DFT results

Calculations on L12 Pd<sub>3</sub>Ti with optPBE-vdW (remark: without LO-TO splitting) yield an ω<sub>max</sub>(Γ) of 205 cm^-1.

Calculations on CrCuSe<sub>2</sub> (space group R3m, No. 160) (at 5 GPa) with v2-sregTM (remark: doubtful: the gap is so narrow that the bands may be crossed or inverted) yield a calculated VBM–CBM gap of 0.10 eV.

With PET-OMat-S (machine-learned potential), we obtain for ordered W<sub>0.5</sub>Mo<sub>0.5</sub>Si<sub>0.5</sub>Ge<sub>1.5</sub> (space group Amm2, No. 38) a formation enthalpy of -0.10 eV atom⁻¹.

Calculations on ordered BaAl<sub>0.5</sub>Ga<sub>1.5</sub>O<sub>4</sub> (space group P1, No. 1) with r2SCAN meta-GGA (remark: doubtful: the cell and its end members may not have kept one structure) yield a ΔH<sub>mix</sub> relative to BaAl<sub>2</sub>O<sub>4</sub> (C2) and BaGa<sub>2</sub>O<sub>4</sub> (C2) of 4.672 meV/atom.

Calculations on BiO<sub>4</sub>Y (space group C2/c, No. 15) with M08-SO yield a calculated lowest direct bandgap of 5.193 eV.

With r2SCAN meta-GGA, we obtain for CNiRh<sub>2</sub>Zn (space group P4/mmm, No. 123) a N(E) within ~0.2 eV of E<sub>F</sub> of 0.225 states/eV per atom.

Calculations on F<sub>6</sub>PbPd (space group R-3, No. 148) (-2% biaxial strain in the (0001) plane) with DFT (PBEsol) yield a lowest optical phonon frequency at Γ (imaginary shown as negative) of 91.68 cm^-1, a mean electronic dielectric constant ε<sub>∞</sub> of 3.937 and a direction-averaged n(0) of 1.984.

Calculations on TiS2 (space group P63mc) (+2.4% biaxial strain in the (0001) plane, other dimensions held) with r2SCAN+D3(BJ) yield an average distance from each atom to its closest neighbor of 2.436 Å, a shortest bond length from S to its first coordination sphere of 2.435 Å and a maximum first-shell bond length around sulfur of 2.438 Å.